Calculated properties

compound, space group, system, functional, remark, result
AgCuNiSn, R-3m, "neutral Sn vacancy (next to 6 Cu and 2 Ni), 32-atom cell, from the pure elements", DFT-PBEsol, doubtful, defect formation enthalpy ΔH_f 0.60 eV
MnP-type WP (010), -, film 4.8 angstroms in thickness, rMS-RPBEl, -, density of states within about 0.2 eV of the Fermi energy 0.527 states/eV per atom
C6 Ge2 Si5 Sn3, R3m, -, v2-sregTM, -, density of states within about 0.4 eV of the Fermi energy 0.133 states/eV per atom
WMo2Cr, P4mm, -, DFT-PBEsol, -, bulk modulus K 287 GPa
S5 Se1 Zn6 (100), C2, film 11.5 angstroms in thickness, DFT-HSE06, -, VBM depth below vacuum 6.61 eV
La2AgAs, Cmcm, "(001) surface, 8.8 Å film", DFT-r2SCAN, -, work function φ 2.96 eV
Hf5 Mo1 Ru4 (101), P4/mmm, film 9.5 angstroms in thickness, DFT-PBEsol, -, density of states within about 0.2 eV of the Fermi energy 0.625 states/eV per atom
Pt1 Ru2 Ti3 (101), P4/mmm, film 5.9 angstroms in thickness, vdW-DF3-opt1, -, work function φ 4.06 eV
Au1 N1 Sr2 (11-20), R3m, film 7.6 angstroms in thickness, DFT-r2SCAN, -, VBM depth below vacuum 1.96 eV
Au2 Nb1 Zn3, P4/mmm, "neutral missing Zn atom (v_Zn) (next to 8 Au and 4 Zn), pure-element reservoirs, 24-atom supercell", DFT-HSE06, doubtful: it includes the strain energy of another functional's geometry, defect formation enthalpy ΔH_f 0.77 eV
Mo1 O8 Tl2 W1, Immm, -, rMS-RPBEl, -, calculated E_gap 0.00 eV
ordered Zr0.6Ti0.4S2, P-1, "P atom occupying a S lattice site (P_S) (site 3 of 5), 1 out of 20", HSE06+D3(BJ), -, calculated widest gap in the density of states around E_F 0.714 eV; calculated HOMO-LUMO energy gap ΔE_HL 0.000 eV